Calculated properties

PET-OMat-S (machine-learned potential) gives Cd3N2 [No. 167] a modulus of rigidity (Hill average) of 32.23 GPa, a modulus of elasticity (Hill average) of 86.60 GPa, a C11 of 141.8 GPa, a C12 of 65.24 GPa, a C13 of 70.45 GPa and a C33 of 134.3 GPa.

HISS gives CoGe2 [No. 12] (+2% biaxial strain in the (001) plane) a mean density of states in a window of roughly ±0.2 eV centred on E_F of 0.337 states/eV per atom.

LDA predicts that CsInTlBi [No. 160] has a mean atomic volume of 37.4 Å³/atom.

PBEsol gives CuGaSiTe4 [No. 82] (on the lattice of CuInSiTe4) (remark: doubtful) an average electron effective mass of 0.22 m_0.

MACE-MPA-0 (machine-learned potential) gives PtLi7 [Fm-3m] a mean atomic volume of 15.9 Å³/atom.

LDA gives GeZrF6 [No. 67] (remark: doubtful) an average electron effective mass of 7.70 m_0.

r²SCAN gives RuCo3Ag [R3m] (at 2 GPa) a relative volume change of -1.095 %.

HSE06 predicts that SrMnZnP [No. 129] has a mean density of states in a window of roughly ±0.2 eV centred on E_F of 0.352 states/eV per atom, a degree of spin polarisation around E_F of -38.90 % and a maximum site-projected spin moment of 4.331 μB.